Calculated properties

Within r2SCAN+rVV10, RbNpCl5 in C2/c is found to have a distance between the nearest neptunium and chlorine atoms of 2.54 angstrom and a distance between the nearest rubidium and chlorine atoms of 3.25 angstrom. CsZn2SbBr8 in R-3, rhombohedral was studied in r2SCAN+rVV10, where its distance between the nearest zinc and bromine atoms equals 2.32 angstrom, its distance between the nearest antimony and bromine atoms equals 2.81 angstrom and its distance between the nearest cesium and bromine atoms equals 3.87 angstrom. Cr2CoRu in Pmmm, orthorhombic was studied in r²SCAN, where its distance between the nearest cobalt and ruthenium atoms equals 2.53 angstrom and its shortest Cr–Cr bond length equals 2.53 angstrom. Y6Mg23Sn in Fm-3m was studied in r²SCAN, where its shortest Mg–Mg bond length equals 2.93 angstrom and its distance between the nearest yttrium and tin atoms equals 3.03 angstrom.